Calculated properties

Co<sub>2</sub>TcO<sub>4</sub>(OH)<sub>3</sub> (R-3, #148) by r²SCAN+U+rVV10 => bulk modulus 49 GPa
Hf<sub>3</sub>Hg<sub>2</sub>N<sub>2</sub> (R-3m, #166) by r²SCAN => bulk modulus 155 GPa
Nd23Al6Zr5N24 (P-3m1) by r²SCAN => bulk modulus 134 GPa
BaThO<sub>3</sub> (Pnma, #62) by r²SCAN+rVV10 => bulk modulus 120 GPa
Sm<sub>4</sub>Be<sub>2</sub>Al<sub>2</sub>O<sub>11</sub> (C2, #5) by r²SCAN => bulk modulus 179 GPa
Hf<sub>2</sub>BN (R3m, #160) by r²SCAN => bulk modulus 226 GPa
LiY9C6 (P-31m) by r²SCAN => bulk modulus 46 GPa
WMoO<sub>6</sub> (P3, #143) by r²SCAN+U => bulk modulus 49 GPa
K2Sn2O3 (I213) by r²SCAN => bulk modulus 27 GPa
Ga<sub>7</sub>Ge<sub>9</sub>Te<sub>8</sub> (R3m, #160) by LDA => bulk modulus 36 GPa
C<sub>2</sub>O<sub>5</sub>F<sub>2</sub> (P4<sub>1</sub>2<sub>1</sub>2, #92) by r²SCAN+rVV10 => bulk modulus 16 GPa
Li3IrPd4Cd4In4 (P4/mmm) by r²SCAN+rVV10 => bulk modulus 106 GPa